Simulation summary

According to r2SCAN, Cr6PdPtN2 in Fm-3m ([001]–[110] shear strain: +6.75%) (remark: doubtful: two programs disagree under PBEsol) has a magnetization M of 0.00 μ_B/atom.
At the r2SCAN+SOC level, La2MnO2 in I4/mmm (remark: not the ground state) shows a magnetization M of 0.96 μ_B/atom.
According to HSE06, Fe2IrAu in C2/m (remark: doubtful: this method may have relaxed the cell to another structure than the given one) has a magnetization M of 1.91 μ_B/atom.
At the PBEsol level, Ta2AlCo5 in C222 (under uniaxial strain of +1.2% in the [100] direction) shows a magnetization M of 0.21 μ_B/atom.
At the optPBE-vdW level, CrTaAs2 in P-3m1 shows a magnetization M of 0.00 μ_B/atom.
According to HSE06, Y3Fe2Hg in P4/mmm (remark: not the ground state) has a magnetization M of 0.93 μ_B/atom.
According to mBEEF, Ca3Fe2PbO9 in P-3m1 has a magnetization M of 0.40 μ_B/atom.
According to PBEsol, NaCeS2 in R-3m has a magnetization M of 0.25 μ_B/atom.